The (11-20) surface of Na2Li2CaBi2 (space group R-3m, rhombohedral) (9.9 Å film) was studied in DFT-PBEsol, where its CBM depth below vacuum equals 3.11 eV.
InBiO4 (space group P2/c, monoclinic) was studied in M06-2X, where its calculated ε(lowest unoccupied) − ε(highest occupied) equals 4.317 eV.